Simulation summary

ScBi3O6 in P2_1/c, No. 14, (010) surface, 6.2 Å thick layer by PBEsol → IP 5.49 eV
HgZnS2, slab model of the (110) surface, ca. 8 Å thick, in the ordered crystal's own setting, outermost S sites occupied by Se by HSE06 → IP 6.27 eV
beta-bismuth fluoride, (100) surface, 9.8 Å thick layer by vdW-DF3-opt1 → IP 7.82 eV
YAlO3 in Pnma, (001) surface, 10.3 Å film by HSE12 → IP 7.34 eV
HfSn2SiO8 in Immm, (001) surface, 10.0 Å film by HSE03 → IP 7.75 eV
SrTeO4 (strontium tellurate) in P2/c, No. 13, (010) surface, 18.1 Å thick layer by rev-vdW-DF2 → IP 5.62 eV
Ca2SnO4 (calcium orthostannate) in Pbam, No. 55, (100) surface, 11.5 Å thick layer by r2SCAN → IP 5.79 eV
Y2S3 (yttrium sesquisulfide) in Pnma, No. 62, (010) surface, 7.7 Å thick layer by TASK → IP 6.12 eV
SrNiF6 in R-3m, No. 166, (11-20) surface, 7.1 Å thick layer by HISS → IP 11.90 eV
rhombohedral sodium azide, (10-10) surface, 7.4 Å thick layer by rev-vdW-DF2 → IP 4.10 eV
NaCdAs in Pnma, (001) surface, 4.0 Å film by SG4 → IP 3.14 eV
YBiO2I2, sheet by WC (remark: doubtful) → IP 6.07 eV
Ba4SiCl4 in C2/m, No. 12, (001) surface, 9.7 Å thick layer by MS1 → IP 2.71 eV
YScN2 in I4_1/amd, No. 141, (110) surface, 13.3 Å thick layer by AM05 → IP 2.74 eV
KUF6 in R-3, No. 148, (11-20) surface, 7.7 Å thick layer by r2SCAN → IP 7.09 eV
Al2PAs in Pca2_1, No. 29, (100) surface, 13.6 Å thick layer by r2SCAN → IP 5.74 eV
GeSiO4 in P2_1/c, No. 14, (001) surface, 9.4 Å thick layer by SCAN → IP 7.51 eV
KScSeTe in R3m, No. 160, (11-20) surface, 4.1 Å thick layer by LDA → IP 5.23 eV
K2MoO2S2 (potassium dithiomolybdate) in C2/c, No. 15, (001) surface, 12.3 Å thick layer by vdW-DF2 → IP 6.18 eV
Cs2AuBr7 in I4/mmm, No. 139, (100) surface, 15.9 Å thick layer by HSE06 → IP 7.00 eV
InGa2As3 in C222_1, No. 20, (110) surface, 5.5 Å thick layer by PBEsol → IP 4.50 eV
Ag2RuBr6 in R-3, No. 148, free-standing 2D crystal, 2 monolayers by HISS → IP 7.47 eV
CuIn2AsS2 in I-4m2, No. 119, (100) surface, 10.2 Å thick layer by HSE06 → IP 4.71 eV
BaCaCdAsBi in Cmc2_1, No. 36, (100) surface, 9.1 Å thick layer by r2SCAN → IP 3.76 eV